Compound	Symmetry	System	Functional	Remark	Result
K₂CsI₃	P3̄m1	-	HSE06+BSE	-	BSE refractive index at 589 nm 1.929
Cs2Al2Sb2S	C2/m	-	PBEsol	-	calculated E_gap 0.83 eV
smithsonite (ZnCO₃)	-	ε_biax = -1% in the (112̄0) plane	r2SCAN	-	strain energy per atom 1.345 meV atom⁻¹; mean in-plane normal stress in the tension-positive convention -2.342 GPa
TiFe₄Si₃	P4/mmm	-	HSE06	-	lowest zone-center optical phonon frequency (negative if imaginary) 221.3 1/cm
MnBaO₂	Cmcm	-	r2SCAN	-	magnetic moment 0.92 Bohr magnetons per atom
GaSiO₃	P3̄1m	shear strain of +2.25% between the [0001] and [112̄0] directions	r2SCAN+D4	-	strain energy per atom 0.769 meV atom⁻¹; tangential stress 0.965 GPa
Sr4BaS5	I4/mmm	-	mBEEF	-	volume per atom 29.2 Å3/atom
BiK₂CsF₆	R3	-	rMS-RPBEl	-	average electron effective mass 1.49 m_e
SnGeSiO6	P312	-1.5% biaxial strain in the (0001) plane	HSE06	-	lowest zone-center optical phonon frequency (negative if imaginary) 225.0 1/cm
V3Mn6Al2Ga	Immm	-	r2SCAN	doubtful	average DOS within approximately ±0.4 eV of the Fermi level 0.450 states/eV per atom; spin polarisation of the electronic states near the Fermi level 11.16 %; max. Γ phonon freq. (computed cell) 339.7 1/cm; largest local spin magnetic moment μ_spin 3.398 Bohr magnetons; ΔH_mix relative to VMn₂Ga (Fm3̄m) and VMn₂Al (Fm3̄m) 0.349 meV atom⁻¹
H₄SnNI₃	R3	-	rVV10	-	average electron effective mass 0.65 m_e
NbScPb₂O₆	R3̄	-	PBEsol	-	lowest zone-center optical phonon frequency (negative if imaginary) -72.20 1/cm; relative permittivity ε_r (electronic contribution, averaged over directions) 7.080; static refractive index n(0) averaged over directions 2.661; birefringence n_∥ − n_⊥ relative to the optic axis -0.022
Ga₄AlAsBi₄	R3m	-	r2SCAN	-	average DOS within approximately ±0.2 eV of the Fermi level 0.061 states/eV per atom
Zn₄SrS₅	C2/m	-	HSE06	-	calculated lowest direct band-gap energy E_dir 2.189 eV
AuAg₃TeSe	R3	-	r2SCAN	-	volume per atom 24.0 Å3/atom
Zn2CdSe3	Cmc21	-	r2SCAN	-	volumetric mass density 5.400 g/cc; average nearest-neighbour interatomic distance 2.488 angstrom; a-axis length 12.33 angstrom; lattice parameter b 7.124 angstrom; lattice parameter c 6.721 angstrom; Cd–neighbour distance averaged over the 4 closest atoms 2.654 angstrom
Sr2MgBN3	P4/mmm	-	MACE-MPA-0 (machine-learned potential)	-	lowest zone-center optical phonon frequency (negative if imaginary) -219.1 1/cm
Ga₂Au₂LaSr	P3̄m1	-	MACE-MPA-0 (machine-learned potential)	-	bulk modulus K 49 GPa
ordered Mg₀.₆Zn₀.₄Se	I4̄m2	-	r2SCAN	-	static ε_r 7.8
downeyite (SeO₂)	-	shear strain of +1.5% between the [110] and [001] directions	SevenNet-0+D3(BJ) (machine-learned potential)	without LO-TO splitting	highest Γ-point phonon frequency 858 1/cm
ZnNi₃Si₂	P6/mmm	-	PBEsol	-	average DOS within approximately ±0.2 eV of the Fermi level 0.451 states/eV per atom; VRH shear modulus G 89.82 GPa; VRH Young's modulus 229.5 GPa; single-crystal elastic constant C11 279.4 GPa; single-crystal elastic constant C12 118.4 GPa; single-crystal elastic constant C13 101.0 GPa
CaF2-type NiSi₂	-	ε_biax = +1.2% in the (111) plane	LDA	-	ab-plane ρ × λ 11.86 10⁻¹⁶ Ω m²; ρλ along the c-axis 13.24 10⁻¹⁶ Ω m²; strain energy per atom 3.307 meV atom⁻¹; mean in-plane normal stress in the tension-positive convention 3.401 GPa
MnCr₂	Cmcm	ε_biax = -1.6% in the (010) plane	r2SCAN	-	volume per atom 10.8 Å3/atom
Al₃Ga₂CuMg₃	P6̄2m	-	HSE06	-	bulk modulus K 67 GPa